| Formula | System | Method | Remark | Result |
|---|---|---|---|---|
| clean TiN(100) | reaction [C2H5S]* + Ru(tmm)(CO)3 → [C2H5S]Ru(tmm)(CO)2* + CO (Ru(tmm)(CO)3 = tricarbonyl(trimethylenemethane)ruthenium) at a full inhibitor layer of diethyl disulfide (bound by Et2S2 → 2 C2H5S*; 2.8 per nm²), 1.78 nm² supercell, gas pressure 10 Pa | transition-state theory on rev-vdW-DF2//r2SCAN+rVV10 | not checked against measurements; a higher saddle may lie on the way; from a constrained structure, not a true saddle; its electronic state is in doubt; with estimated vibrations | activation energy for reaction out of the adsorbed state from the Arrhenius equation at 250 °C 2.63 eV; log10 of the first-order rate constant for reaction of the adsorbed species, in s⁻¹, at 250 °C -14.0 |
| amorphous SiO2 with 4.1 OH per nm² | reaction O-H* + Ir(MeCp)(chd) → O-Ir(chd)* + MeCpH (Ir(MeCp)(chd) = (1,3-cyclohexadiene)(methylcyclopentadienyl)iridium) at a full inhibitor layer of (dimethylamino)trimethylsilane (bound by SiMe3(NMe2) + H* → SiC3H9* + C2H7N; 2.8 per nm²), less one molecule per cell,, 1.45 nm² cell, gas at 10 Pa | transition-state theory on ωB97M-V//r2SCAN+rVV10 | not checked against measurements; one patch of a glass that a learned potential made; the slab has a lower form; with estimated vibrations | activation energy for reaction out of the adsorbed state from the Arrhenius equation at 250 °C 2.16 eV; log10 of the first-order rate constant for reaction of the adsorbed species, in s⁻¹, at 250 °C -7.3; log k$_{b}$ (base 10, backward reaction, s⁻¹) at 250 °C 6.9; log10 of the reactive sticking probability at 250 °C -18.8 |
| bare Cu(110) | reaction Ru(tmm)(CO)3 → Ru(CO)3* + tmm* (Ru(tmm)(CO)3 = tricarbonyl(trimethylenemethane)ruthenium) at a full inhibitor layer of (dimethylamino)trimethylsilane (bound by SiMe3(NMe2) → SiC5H14N* + ½ H2; 1.9 per nm²), less one molecule per cell,, 1.08 nm² cell, gas at 10 Pa | transition-state theory on rev-vdW-DF2//r2SCAN+rVV10 | not checked against measurements; from a constrained structure, not a true saddle; with estimated vibrations | activation energy for reaction out of the adsorbed state from the Arrhenius equation at 250 °C 0.85 eV; log10 of the first-order rate constant for reaction of the adsorbed species, in s⁻¹, at 250 °C 4.9; log k$_{b}$ (base 10, backward reaction, s⁻¹) at 250 °C 2.2; log10 of the forward turnover frequency in s⁻¹ at 250 °C, neglecting the reverse reaction 4.1 |
| wurtzite CoO(0001) with 5.7 bridging OH per nm² (a model of cobalt's native oxide), carrying the product of MoO2Cl2 → MoO2Cl* + Cl* | reaction MoO2Cl* + H2 → MoHO2* + HCl, 1.40 nm² cell, gas at 10 Pa | transition-state theory on HSE06-D3(BJ)//r2SCAN+rVV10 | not checked against measurements | activation energy for reaction out of the adsorbed state from the Arrhenius equation at 250 °C 0.99 eV; log10 of the first-order rate constant for reaction of the adsorbed species, in s⁻¹, at 250 °C 0.7; log k$_{b}$ (base 10, backward reaction, s⁻¹) at 250 °C 10.0; log10 of the reactive sticking probability at 250 °C -14.4 |